First-principles data

At the PBEsol+D3(BJ) level, monoclinic SnGe2Si7C2 (Cm) shows a DOS within ~0.4 eV of E_F of 0.121 states/eV per atom. At the PBEsol level, a Si dopant on an Al site (Si_Al) in cubic Fe3Al (Fm-3m) (1 out of 8) shows a DOS within ~0.4 eV of E_F of 0.960 states/eV per atom, a spin polarization near the Fermi level of -19.81 %, a net spin magnetic moment per cell of 45.35 μ_B and a largest local magnetic moment (spin contribution) of 2.380 μ_B. At the LDA (VWN) level, a sheet of NbSSe (R3m) (3 layers) shows a DOS within ~0.2 eV of E_F of 0.892 states/eV per atom. At the r2SCAN level, neutral Li at an interstitial site (Li_i) in rhombohedral Al2PAs (R3m) (28 atoms per supercell) shows a displacement d_max of the most displaced host atom of 0.060 angstrom. At the LDA level, yuanjiangite (AuSn) shows a DOS within ~0.4 eV of E_F of 0.338 states/eV per atom. According to rVV10, Ga2AsI (Cm) has a DOS within ~0.4 eV of E_F of 0.188 states/eV per atom. According to r²SCAN+D3(BJ), a 2D sheet of CdI2-type PtO2 (4-layer) has a conduction-band effective mass of 0.91 m_0. At the PBE+D3(BJ) level, a 2D sheet of orthorhombic Sb2S2BrI (Pmn21) (2-layer) shows an ionization potential (IP) of 5.6 eV.